monoclinic Hf8YCaC3N7 in P2/m, #10, (113) face / r2SCAN (remark: on (113), N next to Ca and Y, H to N) / energy of NH3's fragments side by side in r2SCAN -1.07 eV